## Eu2CdAsSb in Cmc21
PET-OMat-S (machine-learned potential) results
heat of formation: -0.91 eV atom⁻¹